First-principles data

Q: What does PBEsol+DMFT give for VW2Si6(001) (space group C222) (6.4 Å film)?
A: The maximum long-time d-shell magnetic moment in the paramagnetic phase is 0.323 μB, the largest unscreened (instantaneous) d-shell local moment is 1.863 μB and the QP mass enhancement is 1.111.

Task: estimate the PBEsol+DMFT result for a (100) film of Rh2CoSe6 (about 9 Å thick (on the ordered crystal's own axes), with S for the outermost Se).
Answer: maximum long-time d-shell magnetic moment in the paramagnetic phase 0.299 μB, largest unscreened (instantaneous) d-shell local moment 1.426 μB and QP mass enhancement 1.290

Task: estimate the PBEsol+DMFT result for the V_S^{0} defect (next to 3 Mn) in TaMn2S6 (space group C2/m) (27-atom cell).
Answer: maximum long-time d-shell magnetic moment in the paramagnetic phase 3.414 μB and largest unscreened (instantaneous) d-shell local moment 3.605 μB

Q: What does PBEsol+DMFT give for Hf2ZrNbN4(11-20) (space group R-3m) (6.3 Å film)?
A: The maximum long-time d-shell magnetic moment in the paramagnetic phase is 0.196 μB, the largest unscreened (instantaneous) d-shell local moment is 1.653 μB and the QP mass enhancement is 1.044.

Q: What does PBEsol+DMFT give for the B_C defect (next to 6 Ta) in Zr2Ta2MoC5 (space group Cm) (1 in 15)?
A: The maximum long-time d-shell magnetic moment in the paramagnetic phase is 0.121 μB and the largest unscreened (instantaneous) d-shell local moment is 1.746 μB.

Task: estimate the PBEsol+DMFT result for the V_Ta^{0} defect (next to 12 Co and 4 Ta) in Ta3WCo8 (space group P3m1) (36-atom cell).
Answer: maximum long-time d-shell magnetic moment in the paramagnetic phase 0.333 μB and largest unscreened (instantaneous) d-shell local moment 1.494 μB

Task: estimate the PBEsol+DMFT result for Na substituting for Si in Ni2SiO4 (space group Fd-3m) (1 in 8).
Answer: maximum long-time d-shell magnetic moment in the paramagnetic phase 1.881 μB and largest unscreened (instantaneous) d-shell local moment 1.913 μB

Q: What does PBEsol+DMFT give for the Se_S defect (site 4 of 4) in MnSb2S4 (space group P-1) (1 in 16) (remark: not the ground state)?
A: The maximum long-time d-shell magnetic moment in the paramagnetic phase is 4.763 μB and the largest unscreened (instantaneous) d-shell local moment is 4.788 μB.

Task: estimate the PBEsol+DMFT result for ScTiIrNi (space group F-43m).
Answer: maximum long-time d-shell magnetic moment in the paramagnetic phase 0.158 μB, largest unscreened (instantaneous) d-shell local moment 1.605 μB and QP mass enhancement 1.244

Q: What does PBEsol+DMFT give for a thin (0001)-oriented layer of Pt2Cu (about 13 Å thick, with Ni for the outermost Pt)?
A: The maximum long-time d-shell magnetic moment in the paramagnetic phase is 0.848 μB, the largest unscreened (instantaneous) d-shell local moment is 1.048 μB and the QP mass enhancement is 7.504.

Task: estimate the PBEsol+DMFT result for the Ag_Ti defect (6-fold site) in η-carbide-type Ti4Cu2O (1 in 16).
Answer: maximum long-time d-shell magnetic moment in the paramagnetic phase 0.453 μB and largest unscreened (instantaneous) d-shell local moment 1.690 μB

Q: What does PBEsol+DMFT give for Ba3ZrFe2O9 (space group P-3m1)?
A: The maximum long-time d-shell magnetic moment in the paramagnetic phase is 3.868 μB and the largest unscreened (instantaneous) d-shell local moment is 4.017 μB.

Q: What does PBEsol+DMFT give for the Nb_Ge defect in rutile GeO2 (1 in 8)?
A: The maximum long-time d-shell magnetic moment in the paramagnetic phase is 0.909 μB and the largest unscreened (instantaneous) d-shell local moment is 1.491 μB.

Q: What does PBEsol+DMFT give for VMn2As(110) (space group Fm-3m) (16.0 Å film)?
A: The maximum long-time d-shell magnetic moment in the paramagnetic phase is 1.179 μB, the largest unscreened (instantaneous) d-shell local moment is 2.300 μB and the QP mass enhancement is 1.831.

Task: estimate the PBEsol+DMFT result for WC-type RuB(11-20) (5.7 Å film).
Answer: maximum long-time d-shell magnetic moment in the paramagnetic phase 0.201 μB, largest unscreened (instantaneous) d-shell local moment 1.508 μB and QP mass enhancement 1.250

Q: What does PBEsol+DMFT give for vanadium replacing lead in rocksalt PbSe (space group Fm-3m) (1 in 16)?
A: The maximum long-time d-shell magnetic moment in the paramagnetic phase is 3.083 μB and the largest unscreened (instantaneous) d-shell local moment is 3.194 μB.

Task: estimate the PBEsol+DMFT result for the Se_C defect in B1 NbC (1 in 16).
Answer: maximum long-time d-shell magnetic moment in the paramagnetic phase 0.049 μB and largest unscreened (instantaneous) d-shell local moment 1.663 μB

Q: What does PBEsol+DMFT give for the V_Mn^{0} defect in MnTe2 (space group Cmcm) (24-atom cell)?
A: The maximum long-time d-shell magnetic moment in the paramagnetic phase is 3.394 μB and the largest unscreened (instantaneous) d-shell local moment is 3.576 μB.

Task: estimate the PBEsol+DMFT result for Ni2Se3(10-11) (space group R-3c) (7.5 Å film).
Answer: maximum long-time d-shell magnetic moment in the paramagnetic phase 0.225 μB, largest unscreened (instantaneous) d-shell local moment 1.098 μB and QP mass enhancement 1.290

Q: What does PBEsol+DMFT give for Ta3Mn (space group Pm-3n)?
A: The maximum long-time d-shell magnetic moment in the paramagnetic phase is 0.834 μB and the largest unscreened (instantaneous) d-shell local moment is 2.255 μB.

Q: What does PBEsol+DMFT give for Fe2Co3Ga (space group P2/m)?
A: The maximum long-time d-shell magnetic moment in the paramagnetic phase is 2.483 μB and the largest unscreened (instantaneous) d-shell local moment is 2.718 μB.

Q: What does PBEsol+DMFT give for a sheet of MnFeS2 (space group P-4m2) (1 layer)?
A: The maximum long-time d-shell magnetic moment in the paramagnetic phase is 2.622 μB and the largest unscreened (instantaneous) d-shell local moment is 3.122 μB.

Q: What does PBEsol+DMFT give for NiFe2Se4(001) (space group C2/m) (5.2 Å film)?
A: The maximum long-time d-shell magnetic moment in the paramagnetic phase is 0.557 μB, the largest unscreened (instantaneous) d-shell local moment is 1.887 μB and the QP mass enhancement is 1.499.

Q: What does PBEsol+DMFT give for the Si_i^{0} defect in SrNiSi2 (space group R3m) (32-atom cell)?
A: The maximum long-time d-shell magnetic moment in the paramagnetic phase is 0.028 μB and the largest unscreened (instantaneous) d-shell local moment is 0.949 μB.

Q: What does PBEsol+DMFT give for a neutral Co interstitial in CoZnSnO4 (space group Imma) (28-atom cell)?
A: The maximum long-time d-shell magnetic moment in the paramagnetic phase is 2.870 μB and the largest unscreened (instantaneous) d-shell local moment is 2.896 μB.

Task: estimate the PBEsol+DMFT result for Cr2TiZr2N5 (space group R3m) (remark: not the ground state).
Answer: maximum long-time d-shell magnetic moment in the paramagnetic phase 1.905 μB and largest unscreened (instantaneous) d-shell local moment 2.446 μB

Task: estimate the PBEsol+DMFT result for NbWB(001) (space group Cmcm) (4.7 Å film).
Answer: maximum long-time d-shell magnetic moment in the paramagnetic phase 0.064 μB, largest unscreened (instantaneous) d-shell local moment 1.700 μB and QP mass enhancement 1.040

Q: What does PBEsol+DMFT give for In substituting for Ge in Co2Ge (space group P4/nmm) (1 in 8)?
A: The maximum long-time d-shell magnetic moment in the paramagnetic phase is 0.544 μB and the largest unscreened (instantaneous) d-shell local moment is 1.487 μB.

Task: estimate the PBEsol+DMFT result for Co2PdNi2 (space group R-3m).
Answer: maximum long-time d-shell magnetic moment in the paramagnetic phase 1.074 μB, largest unscreened (instantaneous) d-shell local moment 1.722 μB and QP mass enhancement 2.625

Task: estimate the PBEsol+DMFT result for NiBi (space group Cmcm).
Answer: maximum long-time d-shell magnetic moment in the paramagnetic phase 0.076 μB and largest unscreened (instantaneous) d-shell local moment 0.961 μB

Q: What does PBEsol+DMFT give for Co5Te6 (space group R-3)?
A: The maximum long-time d-shell magnetic moment in the paramagnetic phase is 0.345 μB, the largest unscreened (instantaneous) d-shell local moment is 1.409 μB and the QP mass enhancement is 1.502.

Q: What does PBEsol+DMFT give for MnFe4CoNi2 (space group P2/m)?
A: The maximum long-time d-shell magnetic moment in the paramagnetic phase is 1.675 μB and the largest unscreened (instantaneous) d-shell local moment is 2.414 μB.